DFT results

Calculations on Rb<sub>2</sub>HfCl<sub>2</sub>I<sub>4</sub> (C2/m, #12) (+1% uniaxial strain along [100]) with hybrid DFT (HSE06) (remark: without LO-TO splitting) yield an ω<sub>max</sub>(Γ) of 286 1/cm.